We ran r²SCAN on the gold–vacancy pair moving on the molybdenum sublattice in molybdenum (Im-3m) (path: the lowest for long-range travel) (remark: the same calculation in PBEsol missed its lab check) and found that its migration volume (positive if pressure raises the barrier) is 0.6 Å³, its slope of the migration barrier with tensile biaxial strain in the (110) plane (minimum over orientations) is -63 meV/%, its slope of the migration barrier with tensile biaxial strain in the (110) plane (maximum over orientations) is 54 meV/%, its slope of the migration barrier with tensile strain under uniaxial stress along [100] (minimum over orientations) is -9 meV/% and its slope of the migration barrier with tensile strain under uniaxial stress along [100] (maximum over orientations) is 3 meV/%.

When the etch step (*Si)2GeCl2 + Cl2(g) → (*Si)GeCl3 + *SiCl (Cl2 breaking the Ge-Si back bond; once the site has reacted with 1 Cl2) on Si0.5Ge0.5(100)-(2×1), with one Cl on each dimer atom (bonded neighbors of one Ge in the initial state: Cl (2.14 Å), Cl (2.24 Å), Si (2.37 Å), Si (2.46 Å), lateral cell area 1.22 nm²) is calculated with HSE06-D3(BJ)//r²SCAN+rVV10 (remark: not checked against measurements; includes the strain of a crowded layer; one random arrangement of the alloy), the adsorption energy before reaction (negative if bound) is -0.22 eV and the reaction energy (from the separated reactants to the product) is -2.38 eV.

We ran r²SCAN+rVV10 on one He atom in amorphous Si40C44H60 (SiC:H, [H] = 42 at.%) (most stable site in a single supercell, center 2.31 Å from the nearest unperturbed host atom, shortest guest–host distance d(He–H) = 2.35 Å, static) (remark: the glass is a bond-switching model) and found that its harmonic wavenumber of the guest with the glass held still (highest mode) is 190 cm-1 and its harmonic wavenumber of the guest with the glass held still (2nd highest mode) is 130 cm-1.

When MoF5(NCO)⁺ → MoF4(NCO)⁺ + F (gas phase) is calculated with ωB97M-V//ωB97X-D3(BJ) (remark: not checked against measurements), the dissociation energy at 0 K is 1.75 eV.

We ran r²SCAN on a free-standing 0.72 nm thick (100) film of Cu (Fm-3m) (4 atomic layers, with 7.8 Cl atoms/nm² adsorbed in an ordered layer on the top face, 300 K, current along [011]) (remark: not checked against measurements) and found that its ballistic conductance per width (Fermi level shifted by -0.2 eV) is 7.53 G₀/nm, its ballistic conductance per width (Fermi level shifted by -0.1 eV) is 7.79 G₀/nm, its ballistic conductance per width (Fermi level shifted by +0.1 eV) is 6.05 G₀/nm and its ballistic conductance per width (Fermi level shifted by +0.2 eV) is 5.41 G₀/nm.

When the seventh transition state in the aqueous cleavage of the Si-N bond of Si(NH2)2F-NHSiH3 (a cluster model of silicon nitride) by H2SO4 (3 further explicit waters, etchant at 1 mol/L, its parts already together, associative path; at this point: Si-N breaks) is calculated with ωB97M-V/SMD//B3LYP-D4, the Si-N Wiberg bond order (bond to the leaving group) is 0.04, the intrinsic atomic orbital charge on the central Si is 1.89 e and the intrinsic atomic orbital charge on the leaving N is -1.03 e.

We ran r²SCAN+rVV10//rev-vdW-DF2 on SiH3F_ads on iridium (211) (remark: the same calculation in rev-vdW-DF2 missed its lab check; some starts fell apart, so it may be short-lived) and found that its adsorption energy (negative if bound) is -0.46 eV and its formation energy (against HF(g), SiH4(g) and H2(g)) is -1.62 eV.

We ran GGA-PBEsol on Ti-doped polar orthorhombic ZrO2 (Pca2₁) with Ti on 12.5% of cation sites ((001)-oriented film at -2% biaxial strain, single Zr28Ti4O64 special quasirandom structure) (remark: not checked against measurements) and found that its lattice constant a is 5.136 Å, its lattice constant b is 4.907 Å and its lattice constant c is 5.103 Å.

We ran r²SCAN on a Zn atom (with a share of the trapped electrons; neighbours O at 1.87 and 1.95 Å; nearest metal Ga at 2.51 Å; 1.34 Å from the defect) at an O vacancy (charge 0; the missing O was bonded to 2 Ga and 1 Zn; nearest metals Zn at 1.3 Å, Ga at 1.6 Å, Ga at 1.7 Å, Ga at 3.5 Å and In at 3.8 Å) in amorphous InGaZnO4 with a low mass density of 4.75 g cm⁻³ (remark: not checked against measurements; a learned potential made the glass; with the core hole its sign may differ) and found that its initial-state Zn 1s binding-energy shift (relative to its element's mean in the defect-free film) is 1.27 eV and its initial-state Zn 1s binding-energy shift (relative to the same atom without the defect) is 1.08 eV.

We ran r²SCAN+rVV10 on the reaction B-O + NH3 → B-NH2 + H-O of one molecule with one B-O bond in borophosphosilicate glass (Si28B6P4O75, B:P:Si = 3:2:14) (at one 1.38 Å bond picked for a low transition state, with the attacked B bonded to 3 O, and the leaving O to 1 B and 1 P at an angle of 140° to the bond, with the molecule beside it, before it reacts) (remark: the glass is a bond-switching model) and found that its Bader charge of the attacked B is 2.43 e, its Bader charge of the leaving O is -1.58 e, its Bader charge of the molecule's N is -1.37 e and its Bader charge of the transferred H is 0.47 e.

We ran HISS on substitutional N on the O site in amorphous Ga-Zn-O (Ga:Zn = 5:1) (O site, d(Ga–O) = 1.82, 1.84, 1.95 Å in the defect-free cell, E_F = E_CBM, chemical potentials from ½N2 and ½O2) (remark: a learned potential made the glass; not checked against measurements, and a related check on crystals missed; a single hole may be bound too weakly; one site in one model; may include the glass's own relaxation) and found that its formation energy (charge 0) is 4.65 eV.

We ran r²SCAN on an arsenic atom occupying a sulfur lattice site in zinc blende cadmium monosulfide (F-43m) and found that its Bader charge of the As atom (defect charge +3) is 0.23 e, its Bader charge of the As atom (defect charge +2) is -0.09 e and its Bader charge of the As atom (defect charge -1) is -0.79 e.

When STHs (O-O peroxide defect, q = +2) in a-In-Ga-O (In/Ga = 3/1) (on atoms within a few Å of an O site at the VBM, initially bonded to Ga (1.90 Å), In (2.13 Å) and In (2.18 Å)) is calculated with HSE (remark: a learned potential made the glass; not checked against measurements, and a related check on crystals missed; a single hole may be bound too weakly; one site in one model; includes a lasting rearrangement of the glass), the transition level below conduction band (+2/+1) is 0.79 eV and the transition level above valence band (+2/+1) is 1.50 eV.

We ran PBEsol on r²SCAN geometries on vacancy-assisted ruthenium migration in zirconium(IV) carbide (Fm-3m) (substituting for C, as a complex with a vacant C site) (remark: not checked against measurements) and found that its solute-vacancy binding energy (positive if they attract) is 0.63 eV.

When the gas-phase ion-pair formation e⁻ + (CH2SiH3)2 → SiH3CHCH2SiH3⁺ + H⁻ + e⁻ (parent molecule: 1,4-disilabutane) is calculated with r²SCAN-D4//ωB97X-D3(BJ) (remark: not checked against measurements), the thermochemical threshold energy at 0 K is 10.25 eV.

We ran DD-RSH-CAM on an iodine atom occupying a carbon lattice site in 4H-carborundum (site 2b, first coordination shell 4 × Si, average site–Si distance 1.88 Å) and found that its emission width at 300 K (hole capture at charge +2) is 0.43 eV.